RPBE gives Co3PdB2 (Fmm2) a net spin moment of 0.53 μ_B/atom.

LDA gives AsCdFSr (P4/nmm, tetragonal) an average volume per atom of 19.5 A^3/atom.